DFT results

Compound, Space group, Case, Method, Remark, Result
wurtzite AlN, -, "point defect In_{Al}, neutral defects at 1e20 cm⁻³", r²SCAN + T-matrix and Boltzmann transport, this method missed its lab check, in-plane (⊥ c) lattice thermal conductivity at 300 K 139 W m-1 K-1; κL ∥ c at 300 K 140 W m-1 K-1
wurtzite GaN, P63mc, "Hg on Ga's site, charge -1, no free-carrier scattering, averaged over directions", r²SCAN + T-matrix and Boltzmann transport, this method missed its lab check on dopants that give free carriers; the defect's scattering is probably a little low, "κph (T = 300 K, n_def = 1 × 10¹⁷ cm⁻³) 238 W m-1 K-1; lattice component of the thermal conductivity at 300 K with 1 × 10¹⁸ defects per cm³ 225 W m-1 K-1; κ_lat(300 K) at a defect concentration of 1×10¹⁹ cm⁻³ 182 W m-1 K-1; κL at 300 K with 1 × 10²⁰ defects/cm³ 91.9 W m-1 K-1; κph (T = 300 K, n_def = 1 × 10²¹ cm⁻³) 27.6 W m-1 K-1"